DFT results

interface between Cr(110) and B-type pentoxide-structured Ta2O5(111) by r2SCAN+rVV10 with HSE06 band edges -> electron barrier height 0.733 eV